Simulation summary

formula; space group; case; method; remark; electron band mass [mₑ]
ZrPbBi2O6; Pmm2; -; GGA-PBEsol; -; 0.59
Zn5HgS4Se2; Cm; +0.5% biaxial strain in the (001) plane; PBE+D3; -; 0.13
Sn2ZrPb3O9; Amm2; -; GGA-PBEsol; -; 0.45
BiAsSe2Te; R3m; -; LDA; -; 0.11
ScHf2NbO8; Cmm2; -; LDA; doubtful; 0.98
MgSrS2; P4/mmm; -; AM05; -; 0.20
SnZnO2; P4mm; -; LDA+U; -; 0.34
ordered In0.5Al0.5N; R3m; -; rev-vdW-DF2; -; 0.11
Al5PAs4; Cm; on the lattice of Ga5PAs4; TPSS; doubtful; 0.31
SiGe2N4; P21/m; +6.75% shear strain between [001] and [010]; GGA-PBEsol; -; 0.33
ordered Cd0.125Zn0.875Te; R3m; +2% biaxial strain in the (0001) plane, other dimensions held; GGA-PBE; -; 0.06
HfSi5N8; Pm; -; GGA-PBE; -; 0.94
GeSiO4; C2/m; -; vdW-DF-cx; -; 0.37
Pt2SnS3Se3; P3m1; -; LDA; -; 0.45
wurtzite tin monocarbide; -; +1.5% biaxial strain in the (0001) plane; GGA-PBEsol; -; 0.09
MgGeO2; C2/m; -; vdW-DF-cx; -; 0.76